First-principles data

According to RPBE//r²SCAN+rVV10, the reaction Zn-O-H* + GaMe3 → Zn-O-GaMe2* + CH4 (next cycle's ligand exchange; following O-H* + ZnMe2 → O-ZnMe* + CH4 and then O-ZnMe* + H2O → O-Zn(OH)* + CH4; the grafted Zn is bonded to one O and one OH of the surface) on hydroxylated α-cristobalite SiO₂(101) (single silanols, 4.9 OH/nm²) (1.63 nm² cell) (remark: r2SCAN+rVV10 missed its lab check on barriers; a higher saddle may lie on the way; a lower path may exist) has an activation energy Ea measured from the adsorbed state of 1.06 eV, an energy of the activated complex with the isolated reactants taken as zero of 0.87 eV and a reverse barrier from the adsorbed products of 1.51 eV.
According to r²SCAN+rVV10, a surface Hf atom (bonded to 5 O and N, and to O of the adsorbate; 1.2 Å below the adsorbate-free surface's top heavy atom) beside intact adsorbed H2O on aminated monoclinic HfO₂(001) with 3.8 × 10¹⁴ cm⁻² bridging NH₂ and 3.8 × 10¹⁴ cm⁻² bridging OH (coverage 0.95 per nm²) (remark: the surface is metastable, as it has a lower form; at best metastable, as a reacted form is lower) has a smallest bonded Hf–O distance of 1.99 angstrom, a d_max(Hf–O) of 2.23 angstrom, a hafnium–nitrogen bond length of 2.21 angstrom and a surface–adsorbate Hf–O bond length of 2.41 angstrom.